LDA on r2SCAN geometries gives the (111) lamella of four hexagonal-stacked layers in AlN (F-43m) (for the pair of bounding faces) a fault-induced potential step ΔV (electron potential energy), crossing towards the cation face of 0.977 eV.

harmonic transition-state theory on rev-vdW-DF2 predicts that the reaction Al(C2H5)2* + RhF6* → Al(C2H5)2F* + RhF5* on Al/Rh-terminated RhAl(110) (remark: this method missed its lab check on barriers; only an estimate, as no saddle converged) has a log₁₀(k_−1/s⁻¹), reverse step, per site with θ = 1 for each reacting adsorbate, T = 300 °C of -23.5.

r2SCAN+rVV10//rev-vdW-DF2 predicts that the dissociation of adsorbed HCHO into adsorbed HCO and adsorbed H on the Si-terminated (021) surface of C49-TiSi2 (indexed with a < c < b) (remark: not checked against measurements; the surface itself rearranges) has a ΔE_rxn (species adsorbed separately) of 0.44 eV.

DFT (PBEsol) gives PtLi2H2 (Immm) (r2SCAN-relaxed structure, a < b < c) a ρ₀λ product along a (constant mean free path approximation) of 16.2 ×10⁻¹⁶ Ω m², a (ρ₀λ)_b, constant mean free path of 22.1 ×10⁻¹⁶ Ω m², a product of bulk resistivity and electron mean free path for current along c, with constant mean free path of 359 ×10⁻¹⁶ Ω m² and a resistivity × mean free path (constant MFP, based on direction-averaged conductivity) of 27.4 ×10⁻¹⁶ Ω m².

optB86b-vdW on r2SCAN geometries predicts that Mg substituting for Ru in AlRu (Pm-3m) (remark: not checked against measurements) has a solution energy of Mg relative to bulk Mg and bulk Ru of 0.78 eV.

ωB97M-V/SMD//B3LYP-D4 gives water attack on Si(OH)F2-H with Si–H bond rupture in aqueous media (associative pathway in pure water, 3 extra explicit H2O) (remark: this method missed its lab check) a free energy of the pre-reaction complex with respect to the isolated reactants at 25 °C of 14.6 kJ mol⁻¹, a ΔG of TS1 for Si-O bond formation at 25 °C with respect to the separate reactants of 21.6 kJ mol⁻¹, a Gibbs free energy of the intermediate (adduct) relative to the separated reactants at 25 °C of 17.8 kJ mol⁻¹, a G(TS2) − G(separated reactants) for Si–H cleavage with 3 H transfers at 25 °C of 77.3 kJ mol⁻¹ and a G_rel of the product complex (25 °C, reference: infinitely separated reactants) of -80.0 kJ mol⁻¹.

HSE06 on r2SCAN geometries predicts that a Zn atom (bonded to 4 O; to 5 O without the defect; 2.18 Å from the defect) at an O vacancy holding one H (charge -1; as H on metal; the missing O was bonded to 1 In, 1 Ga and 2 Zn; nearest metals In at 1.7 Å, In at 2.1 Å, Zn at 2.2 Å, Ga at 2.7 Å and Zn at 3.2 Å) in amorphous In-Ga-Zn oxide (In:Ga:Zn = 1:1:2) (remark: such values missed their lab check; a learned potential made the glass; metals trap two of the electrons, and in HSE06 such forms are almost never as stable as charge +1; includes a lasting rearrangement of the glass) has a QCC C_Q for Zn-67 of 42.7 MHz.

r2SCAN+rVV10 gives Hf0.5Zr0.5O2 in the antipolar Pbca structure, dual-substituted on the cation sublattice with 12.5% Gd and 12.5% Nb (zero external stress, random alloy modelled by one Hf12Zr12Gd4Nb4O64 SQS) an average effective coordination number of Gd of 6.8, a mean bond length around Gd of 2.286 Å, an average effective coordination number of Hf of 6.8, a mean bond length around Hf of 2.139 Å, an average effective coordination number of Zr of 6.8 and a mean bond length around Zr of 2.150 Å.

transition-state theory with Eckart tunneling on ωB97M-V//ωB97X-D3(BJ) predicts that the ligand redistribution BBr3(g) + SiH3N(CH3)2(g) → BBr2N(CH3)2(g) + SiH3Br(g) (remark: not checked against measurements; overstated, as the saddle lies below the reactants) has a common logarithm of the limiting high-pressure reaction probability per collision at 100 °C of -1.9, a common logarithm of the limiting high-pressure reaction probability per collision at 200 °C of -2.9, a common logarithm of the limiting high-pressure reaction probability per collision at 300 °C of -3.5 and a common logarithm of the limiting high-pressure reaction probability per collision at 400 °C of -4.0.

PBE0-D3(BJ)//ωB97X-D3(BJ) predicts that the gas-phase dissociation Nb(NEt2)3 → Nb(NEt2)2 + NEt2 (remark: not checked against measurements) has a bond dissociation energy (BDE) at 0 K of 3.12 eV.

r2SCAN meta-GGA predicts that an In atom (with a share of the trapped electrons; neighbours O at 2.08, 2.21, 2.26, 2.28 and 2.37 Å; nearest metal Ga at 2.80 Å; 1.86 Å from the defect) at an O vacancy (charge 0; the missing O was bonded to 1 In, 1 Ga and 2 Zn; nearest metals Ga at 1.7 Å, In at 1.9 Å, Zn at 2.0 Å, Zn at 2.6 Å and Ga at 2.8 Å) in amorphous oxide with a metal composition of In:Ga:Zn = 2:1:3 (remark: a learned potential made the glass; it may ionize in a larger cell) has a number of s electrons gained within the atom's sphere on introducing the defect of 0.07.

HSE06 hybrid DFT predicts that the F interstitial in AlSb (F-43m) (remark: a lower state may be missing; this method missed its lab check) has a highest stable charge q of 1 e and a minimum stable charge q_min of -1 e.

LAK + Boltzmann transport with a constant relaxation time gives Cu2CaSi2 (I4/mmm) (structure optimized with r2SCAN) (remark: the same calculation in r2SCAN missed its lab check on Hall coefficients for a constant mean free path) an ordinary Hall coefficient R0 at 295 K in a weak field parallel to a (negative for electron-like carriers) of 0.213 ×10⁻¹⁰ m³/C, a RH (ordinary, B → 0, B ∥ c, T = 295 K, negative if electron-like) of -0.695 ×10⁻¹⁰ m³/C and an ordinary Hall effect (OHE) coefficient averaged over orientations at 295 K (weak field, negative for electrons) of -0.089 ×10⁻¹⁰ m³/C.

ωB97M-V//ωB97X-D3(BJ) gives the unimolecular gas-phase decomposition of the rearranged CaI2 monocation to CaI + I⁺ (remark: not checked against measurements) a dissociation energy (T = 0 K) of 5.46 eV.

ωB97M-V/SMD//B3LYP-D4 predicts that the oxidation of the Ge–H bond in the Ge cluster model Ge(GeH3)F2-H by H2O2 in aqueous solution (with 3 extra water molecules treated explicitly, 1 mol L⁻¹ etchant, oxidation via a multistep mechanism) (remark: this method missed its lab check; probably too high, as this functional overestimates saddles with a long O-O bond; ωB97M-V's barriers for Ge and SiGe are far above those from measured etch rates) has an activation free energy at 25 °C (largest rise from the reactants or any earlier minimum) of 134.0 kJ mol⁻¹, a log10 of the reaction rate per bond in 1/s from the Eyring equation at 25 °C with 1 M etchant of -10.7 and a log_10 of the per-bond second-order Eyring rate constant (M⁻¹ s⁻¹) at 25 °C in the dilute limit of -10.7.

r2SCAN on r2SCAN+rVV10 geometries gives intact adsorbed EtSH on (111) surface of iridium with 25% of its fcc hollows occupied by oxygen in a 2×2 superstructure (0.98 nm⁻² coverage) a work function with the adsorbate present of 4.60 eV.